clean GaN (10-10), reaction NH3(g) → NH2* + H* (dissociative adsorption; NH2 goes to the Ga atom and H to the N atom) at two top atoms that face each other across a trough (bare Ga and bare N), 1.32 nm² supercell
functional: r2SCAN+rVV10
Bader charge of the reacting Ga atom at the transition state: 1.68 e
Bader charge of the reacting H atom at the transition state: 0.51 e

GaAs(110) surface, no adsorbates or surface termination groups, reaction TiCl4 → TiCl3* + Cl* (dissociative adsorption), 1.35 nm² supercell
functional: r2SCAN+rVV10
Bader charge of the reacting Ga atom at the transition state: 0.93 e
Bader charge of the reacting As atom at the transition state: -0.86 e
Bader charge of the reacting Ti atom at the transition state: 1.91 e
Bader charge of the reacting Cl atom at the transition state: -0.63 e